Computed values

Calculations on Cd₂TlSbTe₄ in R3̄m, No. 166 with r2SCAN+rVV10 yield a G of 11 GPa and a Young modulus of 31 GPa.

With r²SCAN, we obtain for BaSi3P2Se4 in C2 a net magnetic moment μ of 0.00 Bohr magnetons per atom.

Calculations on Li2AuF5 in P21/c with r²SCAN yield a high-frequency dielectric constant ε_∞ (r2SCAN) of 2.57.

With r2SCAN+U+rVV10, we obtain for Tl2WCl6 in P4/mnc an atomic volume of 26.2 Å³/atom.

With r²SCAN, we obtain for CsTiF4 in Cmmm (remark: the magnetic order is undecided) a maximum on-site magnetic moment of 0.93 Bohr magnetons and a saturation magnetization of 0.00 T.

With r2SCAN+U fit to orders, we obtain for MnCaO₃ in Pnma, No. 62 a spin-wave bandwidth from exchange constants fitted to magnetic orderings of 16 meV, a Curie-Weiss temperature from energy mapping of -94 K, a spin-wave velocity v_sw from exchange constants fitted to different magnetic orders of 5.7 km s⁻¹ and a T_N^MF (total-energy mapping) of 72 K.

Calculations on ordered Na₀.₅Li₀.₅AgS in P4̄m2, No. 115 with r2SCAN+rVV10 yield a net magnetic moment μ of 0.00 Bohr magnetons per atom.

With GGA-PBE, we obtain for BaPtGe3 in I4mm a net magnetic moment μ of 0.00 Bohr magnetons per atom.

Calculations on ordered Ga₀.₂₅Al₀.₇₅As in I4̄2m, No. 121 with r2SCAN+rVV10 yield a heat of formation of -0.56 eV/atom.

Calculations on Sr2PdGe2O7 in C2/c with the learned potential PET-MAD, at its own relaxed structure and not DFT's yield a MLIP-relaxed volume of 14.39 Å³/atom, a formation energy from a machine learning potential at its own optimized geometries of -2.164 eV/atom and a MLIP energy above competing phases (MLIP-relaxed structures) of 42 meV atom⁻¹.

Calculations on CuCs₂As in Cmcm, No. 63 with HSE yield an atomic volume of 35.7 Å³/atom.

With r²SCAN, we obtain for AlMnMgH₆ in P4/nmm, No. 129 a mass density of 3.09 g/cc, an energy above the lowest-energy combination of other phases of -11 meV atom⁻¹ and a cohesive energy of 2.69 eV/atom.

Calculations on CuYbP in P6̄2m, No. 189 with r²SCAN yield a heat of formation of -0.95 eV/atom.

With r2SCAN+rVV10, we obtain for NbReO4Br4 in C2 an exfoliation energy normalised by in-plane area of 14.3 meV/Å² and an electron affinity (EA) of the free-standing layer of 6.18 eV.

Calculations on FeWCl6 in C2/c with r2SCAN+U+rVV10 (remark: the magnetic order is undecided) yield a net magnetic moment μ of 0.25 Bohr magnetons per atom.

Calculations on PdCu3Au2 in P4/nmm with r²SCAN yield an atomic volume of 14.1 Å³/atom.

With r²SCAN, we obtain for Sn₂PtRuTa₂ in P4̄m2, No. 115 a net magnetic moment μ of 0.00 Bohr magnetons per atom.

With r2SCAN+rVV10, we obtain for Mn(NH3)2I2 in Pbam a mass density of 3.46 g/cc, an energy above the lowest-energy combination of other phases of -46 meV atom⁻¹ and a cohesive energy of 3.31 eV/atom.

With r²SCAN, we obtain for ordered Cs₀.₅Na₀.₅Cu₃S₂ in P1̄, No. 2 an atomic volume of 18.1 Å³/atom.

Calculations on Sn₂Cu₂Sr in P4/nmm, No. 129 with r²SCAN yield an atomic volume of 22.1 Å³/atom.

With GGA-PBE, we obtain for Au₃Zr₃Hf₂B in P6₃/mcm, No. 193 a heat of formation of -0.55 eV/atom.

Calculations on Al₂Pt₃Ti₃ in Cmcm, No. 63 with r²SCAN yield a heat of formation of -0.89 eV/atom.

Calculations on antiperovskite SnBa₃O with r²SCAN yield a mass density of 5.55 g/cc, an energy above the lowest-energy combination of other phases of -58 meV atom⁻¹, a cohesive energy of 4.07 eV/atom and a N(E_F) of 0.02 per eV per atom.

With r²SCAN, we obtain for Cu₂Mg₅Nd in Cmcm, No. 63 a heat of formation of -0.06 eV/atom.

Calculations on RhLa₂As₂ in P6₃/mmc, No. 194 with r²SCAN yield a net magnetic moment μ of 0.00 Bohr magnetons per atom.

With HSE, we obtain for Ba₃Si₂O₇ in C2, No. 5 a heat of formation of -3.03 eV/atom.

Calculations on FeCoPt2 in P4/mmm with r²SCAN yield a mass density of 15.36 g/cc, an energy above the lowest-energy combination of other phases of -28 meV atom⁻¹, a cohesive energy of 5.48 eV/atom and a N(E_F) of 0.42 per eV per atom.

Calculations on CrAlO₂ in P2/c, No. 13 with GGA-PBE yield a net magnetic moment μ of 0.00 Bohr magnetons per atom.

Calculations on LiSr2Fe2N3 in C2/c with GGA-PBE yield a net magnetic moment μ of 0.00 Bohr magnetons per atom.

Calculations on MnAcSi in P6₃/mmc, No. 194 with r²SCAN yield a maximum on-site magnetic moment of 3.85 Bohr magnetons, a saturation magnetization of 0.00 T, a Fermi-level spin polarization magnitude of 0.0 % and a FM stabilisation energy against the most favourable competing order of -71 meV per magnetic atom.

Calculations on xenotime YPO₄ in I4₁/amd, No. 141 with GW (G₀W₀@r2SCAN) yield a calculated band gap of 9.25 eV. Experimentally, it has a band gap of 8.1 eV.

With HSE, we obtain for Ta₂Sr₂O₇ in Cmcm, No. 63 a heat of formation of -3.15 eV/atom.